Calculations on Pt(CH3)2(CO)2 adsorbate on the Si-terminated (011) surface of PtSi (axis setting b < a < c) precovered with 5.7 Cl atoms per nm² (1.58 nm² cell) with rev-vdW-DF2 (remark: the surface itself rearranges) yield a longest Pt–C bond in the adsorbed species of 2.10 Å and a C–O bond length in the adsorbate of 1.15 Å.